DFT results

RPBE ΔSCF on r²SCAN+rVV10 geometries run on adsorbate-free Mo (110) facet, surface Mo atom (bonded to H and 10 Mo, and to Al of the adsorbate; level with the adsorbate-free surface's top heavy atom) beside intact adsorbed AlHMe2, at a coverage of 0.89/nm² (remark: its lab check passed, but had no case like this; partly dissociated, with a bond stretched by over 18%; at best metastable, as a reacted form is lower) finished: Mo 3d5/2 binding energy (referenced to the Fermi level, calibrated to one measured line) = 227.60 eV, XPS chemical shift of Mo 3d5/2 from the substrate component = -0.30 eV